Computed values

At the DFT (PBE) level, monoclinic NbCr₂RuCN (Pm) (biaxial ε∥ = +2%, (001) plane) shows a longest distance from Cr to its first shell of neighbours of 1.961 Å and a strain normal to the (001) plane of -1.369 %.